Calculations on Bi substituting for Sb (3-fold site) in YSb4Te7 (space group P-3m1) (1 in 12) with HSE06+D3(BJ) yield a substitution energy of -0.31 eV. With DFT (LDA), we obtain for I_{Se} in elemental selenium (space group #221) (substituted fraction x = 1/32) (remark: doubtful) a substitution energy of 0.07 eV. With rVV10, we obtain for Pt_{Ru} in Ru₂Cl₅I (space group #38) (substituted fraction x = 1/8) a substitution energy of 0.81 eV. With vdW-DF, we obtain for Hg_{Ga} (next to 2 Ca, 8 Ga and 2 Ir) in Ga₄IrCa (space group #51) (substituted fraction x = 1/16) (remark: doubtful: it includes the strain energy of another functional's geometry) a substitution energy of 0.04 eV. With DFT-HSE06, we obtain for Mg_{Cu} in copper germanium sulphide (space group #44) (substituted fraction x = 1/10) a substitution energy of -1.35 eV. Calculations on Zr_{Hf} (14-fold site) in AuFe₂Hf₅ (space group #140) (substituted fraction x = 1/20) with PET-OMat-S (machine-learned potential) yield a substitution energy of 0.17 eV. With r2SCAN+rVV10, we obtain for Mn_{Nb} in W₂NbGe₂Si₄ (space group #42) (substituted fraction x = 1/4) (remark: doubtful: it includes the strain energy of another functional's geometry) a substitution energy of 1.48 eV. With PET-OMat-S (machine-learned potential), we obtain for Re_{Pt} (4-fold site) in diplatinum silicide (space group #157) (substituted fraction x = 1/18) a substitution energy of 1.80 eV. With MACE-MPA-0 (machine-learned potential), we obtain for Re substituting for Pd in B2 PdCu (space group Pm-3m) (1 in 16) a substitution energy of 2.05 eV. With DFT (LDA), we obtain for Si_{Te} in coloradoite (mercury(II) telluride) (substituted fraction x = 1/27) (remark: doubtful: it includes the strain energy of another functional's geometry) a substitution energy of 1.48 eV. With MACE-MPA-0 (machine-learned potential), we obtain for Al_{Zn} in ZnTiSc₂N (space group #10) (substituted fraction x = 1/6) a substitution energy of -0.65 eV. With MACE-MPA-0 (machine-learned potential), we obtain for Hg_{In} (next to 3 As and 1 P) in GaIn₄P₂As₃ (space group #5) (substituted fraction x = 1/12) a substitution energy of 0.77 eV. With PET-OMat-S (machine-learned potential), we obtain for Ni substituting for Ga in V2GaC (space group P63/mmc) (1 in 8) a substitution energy of 0.91 eV. Calculations on Zn substituting for Ir in IrO2 (space group P42/mnm) (1 in 8) with PET-MAD-S 1.6 (machine-learned potential) yield a substitution energy of -0.44 eV. With DFT-r2SCAN, we obtain for Cr_{Mo} (next to 12 Al) in Al₈Mo₂Ti (space group #8) (substituted fraction x = 1/10) a substitution energy of 1.21 eV. With r2SCAN+rVV10, we obtain for Li_{Ni} in nickel tungsten oxide (space group #13) (substituted fraction x = 1/4) (remark: not the ground state) a substitution energy of -0.62 eV. Calculations on Mn_{Cr} in GaCrTa (space group #12) (substituted fraction x = 1/12) with DFT-r2SCAN yield a substitution energy of -0.01 eV. With BEEF-vdW, we obtain for Pd_{Pt} (12-fold site) in Pt₃SrP (space group #12) (substituted fraction x = 1/18) (remark: doubtful: it includes the strain energy of another functional's geometry) a substitution energy of -0.02 eV. Calculations on Rh_{Pt} in L12 Cu₃Pt (substituted fraction x = 1/8) with DFT-PBEsol yield a substitution energy of 0.81 eV. With DFT-r2SCAN, we obtain for Pt_{Ni} in Sn₄AgNi₂ (space group #166) (substituted fraction x = 1/8) a substitution energy of -0.79 eV. With DFT-r2SCAN, we obtain for Pd_{Ir} (11-fold site) in Ir₃Hf₂Sc₂ (space group #166) (substituted fraction x = 1/21) a substitution energy of 0.94 eV. With optB88-vdW, we obtain for Pt_{Cu} (site 1 of 3) in Sn₅Cu₆Au (space group #187) (substituted fraction x = 1/18) (remark: doubtful: it includes the strain energy of another functional's geometry) a substitution energy of -1.17 eV. Calculations on Pd_{Rh} (14-fold site) in Pt₃RhSc₃ (space group #148) (substituted fraction x = 1/4) with PET-OMat-S (machine-learned potential) yield a substitution energy of -0.33 eV. Calculations on B_{C} (site 1 of 4) in Ge₁₁SiC₄ (space group #6) (substituted fraction x = 1/8) with DFT-r2SCAN (remark: doubtful) yield a substitution energy of -1.30 eV. Calculations on Pt substituting for Nb in WC-type NbN (space group P-6m2) (1 in 18) with SOGGA yield a substitution energy of 4.69 eV. With DFT-HSE06, we obtain for O substituting for N (next to 3 Hf and 3 Mo) in HfZrMoN3 (space group P63mc) (1 in 24) a substitution energy of -1.54 eV. With r2SCAN+D3(BJ), we obtain for F substituting for O in BaAuO2 (space group P63/mmc) (1 in 16) a substitution energy of -2.51 eV. Calculations on S_{Se} (6-fold site) in AgScSe₂ (space group #160) (substituted fraction x = 1/14) with r2SCAN+D3(BJ)-ATM+SOC (remark: doubtful: it includes the strain energy of another functional's geometry) yield a substitution energy of -0.40 eV. Calculations on Bi_{Zr} (6-fold site) in AlZr₃C₂ MAX phase (substituted fraction x = 1/18) with DFT-r2SCAN yield a substitution energy of 7.52 eV. With DFT-HSE06, we obtain for W_{Pd} (4-fold site) in dipalladium silicide (space group #157) (substituted fraction x = 1/18) a substitution energy of 3.54 eV. With DFT-PBEsol, we obtain for Mg_{Cd} (next to 1 Se and 3 Te) in Cd₂SeTe (space group #156) (substituted fraction x = 1/16) a substitution energy of -1.00 eV. With MS0, we obtain for Zr_{Nb} (8-fold site) in W₄Nb₅ (space group #139) (substituted fraction x = 1/15) (remark: doubtful: it includes the strain energy of another functional's geometry) a substitution energy of 0.60 eV.